Compound & Case & Theory & Remark & Apparent activation energy relative to the separated reactants [eV] & ΔE‡ (from the adsorbed state) [eV] & Transition-state energy difference between the inhibited and uninhibited surfaces (inhibited − uninhibited, each at its best site) [eV] \\
\hline
methylated a-SiO$_{2}$ slab modeling SiOCH, bearing 2.8 Si-CH$_{3}$ groups and 1.4 OH groups per nm² & reaction O-H* + CoCp2 → O-Co(C5H5)* + CpH (CoCp2 = bis(cyclopentadienyl)cobalt) at a full inhibitor layer of acetic acid (bound by AcOH + OH* → C2H3O2* + H2O; 0.7 per nm²), 1.45 nm² supercell & rev-vdW-DF2//r2SCAN+rVV10 & not checked against measurements; from a constrained structure, not a true saddle; one patch of a glass that a learned potential made; the slab may have a lower form; the true top may be higher & 1.16 & 1.70 & 0.57 \\